r2SCAN+SOC gives AlTe (aluminum monotelluride) in C2/m a spin-orbit-induced spin splitting in the valence band of 0.00 meV, a VB spin-splitting coefficient α of 0.00 eV Å, a conduction-band spin splitting of 0.00 meV and a spin-splitting coefficient α<sub>CB</sub> of 0.00 eV Å.
DFT-r2SCAN predicts that LaAgSn in Pnma has a mean Bader atomic volume of lanthanum of 24.3 Å3, a mean Bader atomic volume of silver of 24.2 Å3 and a mean Bader atomic volume of tin of 31.2 Å3.
DFT-r2SCAN gives Ti<sub>4</sub>GeC<sub>2</sub>As in P-6m2 a principal EFG component V<sub>zz</sub> at the As site of -10.4 ×10²¹ V/m², an arsenic electric field gradient (EFG) asymmetry parameter of 0.00, an As NQCC (absolute value) of 77.9 MHz and a highest As NQR frequency of 38.9 MHz.
r2SCAN shifted to the HSE06 gap gives SrZrSi<sub>2</sub>O<sub>7</sub> in C2 a direct-transition absorption onset at α = 1 × 10⁴ cm⁻¹ of 6.62 eV, a calculated offset of the absorption onset above the band gap of 0.15 eV, a direct-transition absorption onset at α = 10 × 10⁴ cm⁻¹ of 6.84 eV, an α at 589 nm (direct transitions only) of 0.00 per μm and an ideal PCE at 0.5 μm absorber thickness (direct transitions only) of 0.0 %.
r2SCAN+rVV10 predicts that Ca<sub>3</sub>La<sub>5</sub>Se<sub>8</sub> in R-3m has an enthalpy of formation of -2.25 eV per atom.
DFT-r2SCAN predicts that CaMoN<sub>2</sub> in P6<sub>3</sub>/mmc has an elastic tensor component C<sub>11</sub> of 438 GPa, an elastic tensor component C<sub>12</sub> of 154 GPa, an elastic tensor component C<sub>13</sub> of 103 GPa, an elastic tensor component C<sub>33</sub> of 515 GPa and an elastic tensor component C<sub>44</sub> of 166 GPa.
DFT-r2SCAN gives Y<sub>4</sub>Mg<sub>3</sub>Pt in P4/mmm a mean Bader atomic volume of yttrium of 21.1 Å3, a mean Bader atomic volume of magnesium of 28.7 Å3 and a mean Bader atomic volume of platinum of 35.2 Å3.
DFT-r2SCAN gives Na<sub>3</sub>Ho<sub>3</sub>TeS<sub>8</sub> in R-3m an energy separation ΔE to the next valence band of 0.71 eV.